Calculated properties

orthorhombic Sn2Pb3Si3 (space group Amm2), (001) biaxial strain, ε = -0.75%
functional: DFT (r2SCAN)
largest Pb–ligand distance in the first coordination shell: 2.901 Å
strain along the (001) plane normal: 0.721 %

orthorhombic YPd5Ge2 (space group Immm)
functional: DFT-PBEsol
heat of formation: -0.69 eV per atom

orthorhombic Ge2SnSSe2 (space group Imm2)
functional: optB88-vdW
V/N: 24.4 Å3/atom

Hg3Zn5S6Te2 (space group P3m1), -1% uniaxial strain along [0001]
functional: MACE-MPA-0 (machine-learned potential)
V/N: 24.9 Å3/atom

monoclinic CoPt2Ni8 (space group C2/m)
functional: hybrid DFT (HSE06)
magnetic moment per atom: 0.88 Bohr magnetons per atom

ZnAl2SnO6 (space group R3)
functional: DFT (r2SCAN)
heat of formation: -2.52 eV per atom

orthorhombic CaCdTi4O8 (space group Amm2)
functional: PBEsol+DMFT
highest long-lived on-site d-electron moment in the paramagnetic (PM) phase: 0.270 μ_B
largest instantaneous d-shell moment m_inst: 1.359 μ_B
m*/m_band: 1.455

ZrPo (space group P63/mmc), +1.5% uniaxial strain along [1-100], other dimensions held
functional: DFT-PBEsol
remark: doubtful
Fermi-surface average of v_F: 3.486 10⁵ m/s